compound  theory  remark  result
Ag (001) bonded to MgSiN2 (010)  r2SCAN+rVV10 with HSE06 band edges  -  Schottky barrier height for electrons 2.91 eV
YbHg (111) contact on MnPS3 (001)  r2SCAN+rVV10 with HSE06 band edges  this method failed a lab check: a barrier's change between two metals on one substrate  Schottky barrier height for electrons 0.55 eV; Schottky barrier height for holes 2.44 eV
monolayer ZrS3 on Ti(10-11)  r2SCAN+rVV10 with HSE06 band edges  the sheet didn't stay whole; this method failed a lab check: a barrier's change between two contacts, against spectra  Schottky barrier height for electrons 0.008 eV; Schottky barrier height for holes 2.015 eV
PdTe2/ML PdS2 junction  r2SCAN+rVV10 with HSE06 band edges  this method failed a lab check: a barrier's change between two contacts, against spectra  Schottky barrier height for electrons 0.707 eV; Schottky barrier height for holes 1.53 eV
ZrB12 (111) contact on RuP2 (010)  r2SCAN+rVV10 with HSE06 band edges  this method failed a lab check: a barrier's change between two metals on one substrate  Schottky barrier height for electrons -0.01 eV; Schottky barrier height for holes 1.06 eV
Sm on an AlGaSb2 (110) substrate  r2SCAN with HSE06 band edges  this method failed a lab check: a barrier's change between two contacts on one III–V crystal; this method failed a lab check: a barrier's change between two nitrides or other such compounds on Si or Ge; 4f levels left out  Schottky barrier height for electrons 0.20 eV; Schottky barrier height for holes 0.64 eV
amorphous BTmO3 on GaN  r2SCAN with hybrid band edges  a learned potential made the glass; this method failed a lab check: barrier for electrons; 4f levels left out  conduction band offset (BTmO3 relative to GaN) 3.102 eV
MoP (10-11) contact on ScF3 (110)  r2SCAN+rVV10 with HSE06 band edges  this method failed a lab check: a barrier's change between two metals on one substrate  Schottky barrier height for electrons 2.31 eV; Schottky barrier height for holes 6.48 eV
amorphous Zn0.7Zr0.3O1.3/GaN  r2SCAN with hybrid band edges  a learned potential made the glass; this method failed a lab check: barrier for electrons  conduction band offset (Zn0.7Zr0.3O1.3 relative to GaN) 0.381 eV
Au (111) bonded to diamond-structured C (110)  r2SCAN+rVV10 with HSE06 band edges  -  Schottky barrier height for electrons 3.90 eV
CuZn(110) on Ta2O5(110) (B-type pentoxide structure)  r2SCAN+rVV10 with HSE06 band edges  -  Schottky barrier height for electrons 1.41 eV
NiSb on an InAlAs2 (110) substrate  r2SCAN with HSE06 band edges  this method failed a lab check: a barrier's change between two contacts on one III–V crystal; this method failed a lab check: a barrier's change between two nitrides or other such compounds on Si or Ge  Schottky barrier height for electrons 0.62 eV; Schottky barrier height for holes 0.74 eV
Au (001) bonded to CaWO4 (001)  r2SCAN+rVV10 with HSE06 band edges  -  Schottky barrier height for electrons 1.79 eV
CoGe2 (110) contact on Zr2N2S (0001)  r2SCAN+rVV10 with HSE06 band edges  this method failed a lab check: a barrier's change between two metals on one substrate  Schottky barrier height for electrons 0.06 eV; Schottky barrier height for holes 1.38 eV
MoB2 (01-12) contact on LuVO4 (100)  r2SCAN+rVV10 with HSE06 band edges  this method failed a lab check: a barrier's change between two metals on one substrate  Schottky barrier height for electrons 0.47 eV; Schottky barrier height for holes 3.95 eV
Gd on a Cd2SeTe (001) substrate  r2SCAN with HSE06 band edges  this method failed a lab check: a barrier's change between two contacts on one III–V crystal; this method failed a lab check: a barrier's change between two nitrides or other such compounds on Si or Ge; 4f levels left out  Schottky barrier height for electrons -0.07 eV; Schottky barrier height for holes 1.16 eV